Simulation summary

* indium gallium oxide (amorphous, 1 In per 5 Ga), O atom (bonded to 1 In and 2 Ga; 2.46 Å from the defect) at an O vacancy holding one H (charge -1; as H on metal; the missing O was bonded to 1 In and 2 Ga; nearest metals Ga at 1.4 Å, Ga at 1.6 Å, In at 2.4 Å, Ga at 2.8 Å and Ga at 3.4 Å): r²SCAN (remark: such values missed their lab check; a learned potential made the glass; metals trap two of the electrons, and in HSE06 such forms are almost never as stable as charge +1) ¹⁷O quadrupolar coupling constant C_Q 5.33 MHz, quadrupole asymmetry parameter η 0.53
* amorphous Ga2O3, O atom (bonded to 3 Ga; 2.80 Å from the defect) at interstitial H (charge +1; as a hydroxyl; nearest metals Ga at 2.5 Å, Ga at 2.5 Å, Ga at 2.8 Å, Ga at 2.9 Å and Ga at 3.2 Å): LAK on r2SCAN geometries (remark: such values missed their lab check; a learned potential made the glass; includes a lasting rearrangement of the glass) ¹⁷O quadrupolar coupling constant C_Q -3.74 MHz
* amorphous In-Ga-Zn-O (In:Ga:Zn = 4:1:1), O atom (bonded to 2 In, 1 Ga and 1 Zn at 1.96 to 2.41 Å), defect-free, quenched sample 5: r2SCAN with semicore states (remark: such values missed their lab check; a learned potential made the glass) ¹⁷O quadrupolar coupling constant C_Q 2.94 MHz
* indium gallium oxide (amorphous, 2 In per 1 Ga), O atom (neighbours Ga at 1.82 Å (which has 4 O), Ga at 1.93 Å (5 O), In at 2.09 Å (6 O); 2.7 Å from the defect) at an O vacancy holding one H (charge -1; as H on metal; the missing O was bonded to 1 In and 2 Ga; nearest metals Ga at 1.7 Å, Ga at 1.9 Å, In at 1.9 Å, In at 3.2 Å and In at 3.3 Å): r²SCAN (remark: such values missed their lab check; a learned potential made the glass; it may ionize in a larger cell; metals trap two of the electrons, and in HSE06 such forms are almost never as stable as charge +1) ¹⁷O quadrupolar coupling constant C_Q 5.39 MHz, quadrupole asymmetry parameter η 0.17
* indium zinc oxide (amorphous, 2 In per 1 Zn), O atom (bonded to 3 In at 2.03 to 2.20 Å), defect-free, quenched sample 5: r2SCAN with semicore states (remark: such values missed their lab check; a learned potential made the glass) ¹⁷O quadrupolar coupling constant C_Q 3.65 MHz
* amorphous In-Ga-Zn-O (In:Ga:Zn = 3:1:2), O atom (bonded to 3 In and 1 Zn; 2.90 Å from the defect) at an O vacancy with one H 4.0 Å away (charge -1; as H on metal; the missing O was bonded to 2 In and 2 Zn; the metals nearest to the vacant site are In at 1.3 Å, In at 1.7 Å, In at 2.8 Å, Zn at 3.8 Å and Ga at 3.8 Å): r²SCAN (remark: such values missed their lab check; a learned potential made the glass; metals trap two of the electrons, and in HSE06 such forms are almost never as stable as charge +1; the sign means little, as η is near 1) ¹⁷O quadrupolar coupling constant C_Q 3.28 MHz, quadrupole asymmetry parameter η 0.94
* amorphous In-Ga-Zn-O (In:Ga:Zn = 1:1:2), O atom (bonded to 3 In; to 4 In without the defect; 2.98 Å from the defect) at an O vacancy holding one H (charge -1; as H on metal; the missing O was bonded to 2 In and 2 Zn; nearest metals Zn at 1.7 Å, Zn at 2.0 Å, In at 2.1 Å, In at 2.1 Å and In at 3.1 Å): HSE06 on r2SCAN geometries (remark: such values missed their lab check; a learned potential made the glass; it may ionize in a larger cell; metals trap two of the electrons, and in HSE06 such forms are almost never as stable as charge +1) ¹⁷O quadrupolar coupling constant C_Q 5.71 MHz
* indium zinc oxide (amorphous, 1 In per 1 Zn), O atom (bonded to 3 In and 1 Zn; 2.83 Å from the defect) at an O vacancy (charge 0; the missing O was bonded to 2 In and 2 Zn; nearest metals In at 1.4 Å, Zn at 1.7 Å, In at 2.6 Å, Zn at 2.7 Å and Zn at 3.0 Å): LAK on r2SCAN geometries (remark: such values missed their lab check; a learned potential made the glass; it may ionize in a larger cell) ¹⁷O quadrupolar coupling constant C_Q -3.30 MHz
* gallium zinc oxide (amorphous, 2 Ga per 1 Zn), O atom (neighbours Ga at 1.82 Å (which has 4 O), Ga at 1.94 Å (4 O), Zn at 2.02 Å (5 O); 3.71 Å from the defect) at interstitial H (charge -1; as H on metal; nearest metals Zn at 1.6 Å, Ga at 1.8 Å, Ga at 2.9 Å, Zn at 3.1 Å and Zn at 3.2 Å): HSE06 on r2SCAN geometries (remark: such values missed their lab check; a learned potential made the glass; usually not the lowest form at this charge) ¹⁷O quadrupolar coupling constant C_Q 5.35 MHz, quadrupole asymmetry parameter η 0.87
* indium gallium oxide (amorphous, 1 In per 1 Ga), O atom (bonded to 2 In and 1 Ga; 3.72 Å from the defect) at interstitial H (charge -1; as a hydroxyl; nearest metals Ga at 2.3 Å, Ga at 2.6 Å, In at 2.6 Å, In at 2.9 Å and Ga at 3.1 Å): r²SCAN (remark: such values missed their lab check; a learned potential made the glass; metals trap two of the electrons, and in HSE06 such forms are almost never as stable as charge +1; includes a lasting rearrangement of the glass) ¹⁷O quadrupolar coupling constant C_Q 4.48 MHz, quadrupole asymmetry parameter η 0.28
* amorphous In-Ga-Zn oxide (In:Ga:Zn = 1:2:1), O atom (bonded to 2 Ga and 2 Zn; 3.58 Å from the defect) at an O vacancy holding one H (charge -1; as H on metal; the missing O was bonded to 2 Ga and 1 Zn; nearest metals Ga at 1.4 Å, Ga at 2.1 Å, Zn at 2.6 Å, Ga at 2.9 Å and Ga at 3.1 Å): HSE06 on r2SCAN geometries (remark: such values missed their lab check; a learned potential made the glass; it may ionize in a larger cell; metals trap two of the electrons, and in HSE06 such forms are almost never as stable as charge +1) ¹⁷O quadrupolar coupling constant C_Q -3.24 MHz
* amorphous In-Ga-Zn-O (In:Ga:Zn = 5:1:3), O atom (bonded to 2 In and 2 Zn at 2.04 to 2.14 Å), defect-free, quenched sample 6: r2SCAN with semicore states (remark: such values missed their lab check; a learned potential made the glass) ¹⁷O quadrupolar coupling constant C_Q 4.43 MHz
* amorphous In-Ga-Zn-O (In:Ga:Zn = 1:3:6), O atom (bonded to 2 Ga and 1 Zn; 2.88 Å from the defect) at an O vacancy holding one H (charge +1; as H on metal; the missing O was bonded to 1 Ga and 3 Zn; nearest metals Zn at 1.6 Å, Ga at 2.3 Å, Zn at 2.5 Å, Ga at 3.0 Å and Zn at 3.2 Å): LAK on r2SCAN geometries (remark: such values missed their lab check; a learned potential made the glass) ¹⁷O quadrupolar coupling constant C_Q 3.12 MHz
* gallium zinc oxide (amorphous, 1 Ga per 1 Zn), O atom (bonded to 2 Ga and 1 Zn; 3.30 Å from the defect) at interstitial H (charge +1; as a hydroxyl; nearest metals Zn at 2.3 Å, Ga at 2.3 Å, Zn at 2.4 Å, Ga at 2.6 Å and Ga at 2.6 Å): HSE06 on r2SCAN geometries (remark: such values missed their lab check; a learned potential made the glass) ¹⁷O quadrupolar coupling constant C_Q 4.17 MHz
* amorphous In-Zn oxide (In:Zn = 5:1), O atom (bonded to 3 In and 1 Zn; 3.62 Å from the defect) at interstitial H (charge -1; as a hydroxyl; nearest metals Zn at 2.5 Å, Zn at 2.6 Å, In at 2.7 Å, In at 2.7 Å and In at 2.8 Å): HSE06 on r2SCAN geometries (remark: such values missed their lab check; a learned potential made the glass; it may ionize in a larger cell; metals trap two of the electrons, and in HSE06 such forms are almost never as stable as charge +1; the sign means little, as η is near 1) ¹⁷O quadrupolar coupling constant C_Q -2.80 MHz
* amorphous In-Ga-Zn-O (In:Ga:Zn = 3:2:1), O atom (bonded to 1 In and 2 Ga at 1.81 to 2.34 Å), defect-free, quenched sample 8: LAK on r2SCAN geometries (remark: such values missed their lab check; a learned potential made the glass) ¹⁷O quadrupolar coupling constant C_Q 4.91 MHz
* amorphous In2O3, O atom (neighbours In at 2.15 Å (which has 6 O), In at 2.16 Å (5 O), In at 2.19 Å (5 O), In at 2.33 Å (4 O); 2.47 Å from the defect) at an O vacancy holding two H (charge 0; as two H on metals; the missing O was bonded to 4 In; nearest metals In at 2.0 Å, In at 2.2 Å, In at 2.3 Å, In at 2.4 Å and In at 3.3 Å): LAK on r2SCAN geometries (remark: such values missed their lab check; a learned potential made the glass) ¹⁷O quadrupolar coupling constant C_Q 2.38 MHz, quadrupole asymmetry parameter η 0.37
* amorphous In-Ga-Zn-O (In:Ga:Zn = 3:1:1), O atom (bonded to 2 In and 1 Ga at 1.91 to 2.15 Å), defect-free, quenched sample 5: LAK on r2SCAN geometries (remark: such values missed their lab check; a learned potential made the glass) ¹⁷O quadrupolar coupling constant C_Q 5.12 MHz
* amorphous InGaZnO4 of low density (4.75 g/cm³), O atom (bonded to 2 In, 1 Ga and 1 Zn; 3.41 Å from the defect) at two interstitial H from a split H2 (charge 0; as one H on metal and a hydroxyl; the metals nearest to either H are Zn at 1.9 Å, In at 1.9 Å, Ga at 2.4 Å, In at 2.5 Å and Zn at 3.2 Å): HSE06 on r2SCAN geometries (remark: such values missed their lab check; a learned potential made the glass) ¹⁷O quadrupolar coupling constant C_Q 2.08 MHz
* indium gallium oxide (amorphous, 3 In per 1 Ga), O atom (bonded to 4 In; 2.60 Å from the defect) at interstitial H (charge -1; as H on metal; nearest metals In at 1.9 Å, In at 1.9 Å, In at 2.4 Å, In at 3.1 Å and In at 3.2 Å): HSE06 on r2SCAN geometries (remark: such values missed their lab check; a learned potential made the glass; usually not the lowest form at this charge) ¹⁷O quadrupolar coupling constant C_Q -2.46 MHz
* amorphous In-Ga-Zn-O (In:Ga:Zn = 2:3:1), O atom (bonded to 2 In and 1 Ga at 1.95 to 2.04 Å), defect-free, quenched sample 4: r2SCAN with semicore states (remark: such values missed their lab check; a learned potential made the glass) ¹⁷O quadrupolar coupling constant C_Q 2.66 MHz
* amorphous In-Ga-Zn-O (In:Ga:Zn = 2:1:2), O atom (bonded to 1 In, 2 Ga and 1 Zn; 2.97 Å from the defect) at an O vacancy holding two H (charge 0; as two H on metals; the missing O was bonded to 1 In, 1 Ga and 1 Zn; nearest metals Ga at 1.7 Å, Zn at 2.1 Å, In at 2.2 Å, Zn at 3.4 Å and Ga at 3.5 Å): LAK on r2SCAN geometries (remark: such values missed their lab check; a learned potential made the glass) ¹⁷O quadrupolar coupling constant C_Q -2.31 MHz
* amorphous In-Ga-Zn-O (In:Ga:Zn = 2:1:1), O atom (bonded to 3 In and 1 Zn; 3.15 Å from the defect) at an O vacancy with one H 2.6 Å away (charge -1; as H on metal; the missing O was bonded to 2 In and 2 Zn; the metals nearest to the vacant site are Zn at 1.6 Å, In at 1.9 Å, In at 2.1 Å, Zn at 2.5 Å and Zn at 3.5 Å): LAK on r2SCAN geometries (remark: such values missed their lab check; a learned potential made the glass; metals trap two of the electrons, and in HSE06 such forms are almost never as stable as charge +1) ¹⁷O quadrupolar coupling constant C_Q 1.41 MHz
* amorphous In-Ga-Zn oxide (In:Ga:Zn = 2:1:3), O atom (bonded to 2 In, 1 Ga and 1 Zn; 2.76 Å from the defect) at an O vacancy (charge 0; the missing O was bonded to 2 In and 2 Zn; nearest metals In at 1.6 Å, Zn at 1.8 Å, In at 2.3 Å, Zn at 2.5 Å and Zn at 3.4 Å): LAK on r2SCAN geometries (remark: such values missed their lab check; a learned potential made the glass) ¹⁷O quadrupolar coupling constant C_Q -2.20 MHz